Simulation summary

Ta2NbN3 in P-6m2; r2SCAN (remark: doubtful: it includes the strain energy of another functional's geometry); energy relative to the Imm2 order with 50% unlike pairs -0.282 meV/atom